DFT results

According to optB88-vdW, ordered GeS₀.₅Se₁.₅ [C2, monoclinic] has an electron band mass of 0.85 mₑ. According to PBEsol, CrCoPt₂ [P4/mmm, tetragonal] (remark: doubtful; without LO-TO splitting) has a highest Γ-point phonon frequency of 248 cm^-1. According to PBEsol, NaK₂I₃ [P-3m1, trigonal] has a cell volume per atom of 39.4 Å^3/atom. At the HSEsol level, In₃BP₃As [R3m, rhombohedral] shows a computed bandgap of 0.00 eV. According to PBEsol+DMFT, titanium monosulphide [P6₃/mmc, hexagonal] (+3% [11-20]/[1-100] shear strain) has a largest paramagnetic-state d-shell local moment at long times of 0.202 Bohr magnetons, a largest instantaneous d-shell magnetic moment of 1.620 Bohr magnetons and a quasiparticle mass enhancement of 1.276. According to r2SCAN, Hg₃Zn₃Se₄Te₂ [Cm, monoclinic] (0.5 GPa) has a length of lattice vector a of 15.79 angstrom, a length of lattice vector b of 4.276 angstrom, a unit-cell parameter c of 10.23 angstrom, a D_calc of 6.840 g/cm³, an average nearest-neighbor distance ⟨dNN⟩ of 2.542 angstrom and a shortest center-to-vertex distance in the Zn coordination polyhedron of 2.442 angstrom. At the LDA (VWN) level, TaMoCN [R3m, rhombohedral] shows a density of states within about 0.2 eV of the Fermi energy of 0.364 states/eV per atom and an average Fermi velocity of 5.540 10⁵ m/s. According to PET-OMat-S (machine-learned potential), LaNiGe [P-6m2, hexagonal] has a heat of formation of -0.72 eV/atom. At the PBEsol level, CaMn₂P₂ [P-3m1, trigonal] shows a density of states within about 0.2 eV of the Fermi energy of 0.666 states/eV per atom, a spin polarization near EF of 13.18 % and a highest spin magnetic moment among all atomic sites of 1.656 Bohr magnetons. According to r2SCAN, NaYO2 [P63/mmc] (+2% uniaxial strain along [11-20]) has a wavenumber of the lowest-lying optical phonon at the Brillouin zone centre (negative if imaginary) of 30.27 cm^-1, an average high-frequency dielectric constant of 3.337 and an orientationally averaged refractive index in the long-wavelength limit of 1.827. At the LDA level, Mn₃Co₄Pb [I4/mmm, tetragonal] shows a magnetization M of 1.64 μB/atom. According to r2SCAN, Zr₅Ru₃ [P4/mmm, tetragonal] has a cell volume per atom of 18.6 Å^3/atom. According to PBEsol, InSn3 [I4/mmm] has a bulk resistivity at room temperature of 16.0 uOhm cm. According to PBEsol, RbGaC₂O₆ [R-3, rhombohedral] (lattice fixed to that of RbAlC₂O₆) has a total (electronic + ionic) dielectric constant of 6.9. At the r2SCAN level, HfZrRuN₃ [P3m1, trigonal] shows a cell volume per atom of 11.0 Å^3/atom. According to HSE06+D3(BJ), Hf₂PtSeS₃Te₂ [Cm, monoclinic] has a computed bandgap of 0.50 eV.